[RPBE] Tm3AsSe2 (#71): RPBE-calculated carbon adsorption energy ΔE_C* = 4.14 eV
[DFT-r2SCAN] GaNi3Sb (#187): atomic volume = 13.8 Å³/atom
[DFT-r2SCAN] NiTaB (#62): magnetic moment per atom = 0.00 Bohr magnetons per atom
[DFT-r2SCAN] V4Ti5C6 (#12): theoretical density = 5.18 g/cm^3, energy above the convex hull of competing phases = 38 meV per atom, E_coh = 6.63 eV atom⁻¹, N(E_F) = 0.28 per eV per atom
[DFT-r2SCAN] α-dysprosium(III) sulfide: formation energy per atom = -2.40 eV atom⁻¹
[DFT-r2SCAN] (111) Ni5Ge3 surface (#15), treated as non-magnetic: work function = 4.79 eV
[DFT-r2SCAN] Al2La5CsN2 (#123): theoretical density = 5.37 g/cm^3, E_coh = 4.28 eV atom⁻¹, N(E_F) = 0.624 per eV per atom
[DFT-PBEsol] V2Ti3Si3 (#193): magnetic moment per atom = 0.00 Bohr magnetons per atom